Simulation summary

Formula, Space group, System, Method, Result
double perovskite CrFeLa2O6, P21/c, -, r2SCAN+U, G 91 GPa; elastic modulus 234 GPa
CsGe2K2NaSi2(001) surface, Pnma, -, r²SCAN, IP 2.62 eV
Co2FeNb3Te6, P31m, "double counting: fixed, bands: r2scan, kelvin: 600", r2SCAN+DMFT at 600 K with a fixed double counting, "minimum of the magnetic-ion character at the VBM and at the CBM (DMFT, 0 if gapless or if the gap is set by a wide band) 0.00 %"
Fe4RbSb12, Im-3, -, r²SCAN, theoretical energy gap 0.00 eV